Computed values

PBEsol on HSE06 geometries gives the (Cl<sub>O</sub> + Nb<sub>Zr</sub>) complex in monoclinic zirconia (No. 14) (charge -1, spin 1/2, on the O site with 3 Zr at a mean 2.09 Å, about C1 symmetry, nucleus: Zr with 6 O at 2.03 to 2.26 Å and 1 Cl at 2.61 Å, 3.62 Å from the atom with the most spin) (remark: hardly checked against measurements for such a metal; the isotropic part lacks core polarization) an axial hyperfine parameter b of ⁹¹Zr (defined by A∥ = a + 2b) of -0.92 MHz.